DFT results

| Formula | Symmetry | Case | Method | Computed band gap [eV] |
|---|---|---|---|---|
| NbTi2SiC4 (11-20) | #156 | 4.9 Å thin film | r²SCAN | 0.00 |
| BaIn2Ir4Sn4 (100) | #121 | 10.6 Å thin film | LDA | 0.00 |
| In3P2As | Cc | (010) surface, 12.6 Å film | GGA-PBEsol | 0.89 |
| Cs2K2OsO4 | #12 | - | r²SCAN | 0.78 |